[r2SCAN+rVV10] Pca2_1 ZrO2 (001) slab in vacuum (2 cation layers), polar along c, 2 O removed from each face per 27 Å² cell and 2 F added per O removed, polarity labels refer to the as-cut slab (remark: not checked against measurements; the film left that phase as it relaxed, and what it became depends on the search): excess energy normalised to surface area, averaged over both sides, taking the crystal and free HF and H2O at 0 K as zero = -1.441 J/m2, E − E_ref (ref.: bulk monoclinic P21/c with isolated HF and H2O at 0 K) = -1165.9 meV per cation, vacuum level offset ΔE_vac (positive polar face minus negative polar face) = 0.00 eV
[r2SCAN+rVV10] a free-standing (101) film of 8 cation layers cut from polar orthorhombic (Pca21) HfO2, polar axis c, with 4 H2O taken up on each face per 36 Å² cell (remark: not checked against measurements; includes the effect of the field from its faces' net charge; it may have no barrier to the lower form; only metastable): surface excess energy per unit area relative to the parent crystal and gaseous H2O at 0 K, averaged over both sides = -0.286 J/m2, energy measured from the monoclinic (P21/c) bulk and a reservoir of free H2O at 0 K = -36.4 meV per cation, relative energy (vs. this slab's lowest-energy structure found) = 4 meV per cation
[LDA on r2SCAN+rVV10 geometries] Pca2_1 Hf0.5Zr0.5O2 (001) slab in vacuum (6 cation layers), polarization along c, Hf and Zr on alternating planes, (1×2) surface cell of 53 Å² with 3 OH⁻ bound to the positive side and 3 H⁺ to the negative side (remark: not checked against measurements; includes the effect of the field from its faces' net charge): surface excess energy per unit area relative to the parent crystal and gaseous H2O at 0 K, averaged over both sides = 0.812 J/m2, energy measured from the monoclinic (P21/c) bulk and a reservoir of free H2O at 0 K = 267.2 meV per cation